Calculated properties

- reaction RuCp2(g) + 3 Al(C2H5)3(g) → RuAl(s) + 2 AlCp(g) + 6 C2H4(g) + 3 C2H6(g) + 3/2 H2(g): CCSD(T) with measured sublimation enthalpies and rev-vdW-DF2's formation energy of the solid heat of reaction at 298 K (ΔH) 3.23 eV